## cubic antiperovskite Ca3GeO (Pm-3m), Na substituting for Ca, 1 in 24
r2SCAN results
remark: doubtful: a reported test of magnetic order or of stability may not show what is said of it
substitution energy: 0.84 eV

## Ge2SiN4 (I41/amd), In substituting for Ge, 1 in 8
PBEsol results
substitution energy: 2.94 eV

## Ta3B2 (P4/mbm, #127), Sc incorporated on the Ta sublattice (Sc_Ta) (12-fold site), on 1 of 18 sublattice sites
SCAN results
remark: doubtful: it includes the strain energy of another functional's geometry
substitution energy: 1.30 eV

## Rb3KNa2Bi2 (P3m1, #156), Te incorporated on the Bi sublattice (Te_Bi) (site 1 of 2), on 1 of 8 sublattice sites
PBEsol results
substitution energy: -1.07 eV

## Ti4SnSiN2 (P-6m2, #187), B incorporated on the N sublattice (B_N), on 1 of 8 sublattice sites
PBEsol results
substitution energy: 2.35 eV

## cubic perovskite BaMoO3 (Pm-3m), K substituting for Ba, 1 in 8
PBEsol results
remark: doubtful
substitution energy: 1.68 eV

## RuB2 (Pmmn, #59), Si incorporated on the Ru sublattice (Si_Ru), on 1 of 8 sublattice sites
TM results
remark: doubtful: it includes the strain energy of another functional's geometry
substitution energy: 2.52 eV

## SnS (P21/m, #11), P incorporated on the S sublattice (P_S), on 1 of 16 sublattice sites
r2SCAN+rVV10 results
substitution energy: 1.70 eV